First-principles data

W2CoNiP4 [P-3m1] by r2SCAN meta-GGA → density of states at the Fermi energy including spin-orbit interaction 0.34 per eV per atom, binding energy per atom relative to free atoms (SOC included) 5.23 eV/atom
Mg3AlSn2 [Cmmm] by r2SCAN meta-GGA → density of states at the Fermi energy including spin-orbit interaction 0.36 per eV per atom
monoclinic PtPd8Fe2 [C2/m, monoclinic] by r2SCAN meta-GGA → density of states at the Fermi energy including spin-orbit interaction 0.62 per eV per atom
tetragonal CuCo2Hf [P4/mmm, tetragonal] by r2SCAN meta-GGA → density of states at the Fermi energy including spin-orbit interaction 0.39 per eV per atom, binding energy per atom relative to free atoms (SOC included) 4.89 eV/atom